First-principles data

SiH3Cl* dissociation to SiH2Cl* and H* on the Co/Si-terminated CoSi(100) surface with 13.7 preadsorbed Si atoms per nm², A = 1.17 nm² | r2SCAN+rVV10//rev-vdW-DF2 (remark: the same calculation in rev-vdW-DF2 missed its lab check on clean surfaces' barriers; the slab's lower magnetic state isn't used; it binds differently on the clean surface) | ΔE_TS relative to the clean surface (gas-phase reference for both): 1.54 eV